GW (G₀W₀@r2SCAN) predicts that C2H6Br2SSe (P21/c) (at 0.5 GPa) has a computed band gap Eg of 4.16 eV.
DFT-PBEsol predicts that Ga₆AlN₃As₄ (R3m) (fixed Ga₆AlN₃P₄ cell) has a computed band gap Eg of 0.00 eV.
B1WC predicts that ordered YGa₀.₅Al₀.₅N₂ (C2/m) (+1% uniaxial deformation along [010]) has a computed band gap Eg of 2.14 eV.
rVV10+SOC gives UNBr (P4/nmm) (remark: doubtful) a computed band gap Eg of 0.00 eV.
MGGAC gives Hf₃Zr₃GaBi₂ (P6̄2m) (+4.5% (112̄0) biaxial strain) a computed band gap Eg of 0.00 eV.
DFT-HSE06 predicts that CaTiPb₂O₆ (F4̄3m) (fixed CaZrPb₂O₆ cell) (remark: doubtful: two programs disagree under PBEsol) has a computed band gap Eg of 2.69 eV.
DFT-HSE06 predicts that Sn2CrTe2F2 (P-4m2) (+4.5% biaxial strain in the (001) plane) (remark: not the ground state) has a computed band gap Eg of 0.00 eV.
DFT-PBEsol gives ordered Ta₀.₅Nb₀.₅VO₃ (R3) (alternating spin-up and spin-down (0001) planes) a computed band gap Eg of 0.00 eV.
DFT-HSE06 gives La2NOCl (P3m1) a computed band gap Eg of 3.50 eV.
HSE12 predicts that ordered AlP₀.₂Sb₀.₈ (R3m) (+1.5% (0001) biaxial strain) has a computed band gap Eg of 1.10 eV.
HISS gives BaHgZn₂ (R3m) (fixed BaMgZn₂ cell) a computed band gap Eg of 0.00 eV.
DFT-PBEsol gives BaIn (I4/mmm) a computed band gap Eg of 0.00 eV.
DFT-r2SCAN gives Mo₂CrTiN₄ (P3̄m1) a computed band gap Eg of 0.00 eV.
DFT-r2SCAN predicts that Pt₆GeSi₂ (Fmmm) (-0.8% (001) biaxial strain) has a computed band gap Eg of 0.00 eV.
evGW@r2SCAN predicts that NaAgO₂ (Pmmm) has a computed band gap Eg of 2.71 eV.
HSE06+D3(BJ) predicts that SiSe₂ (P3̄m1) has a computed band gap Eg of 1.11 eV. Experimentally, SiSe2 (phase not stated) has a band gap of 2.4 eV.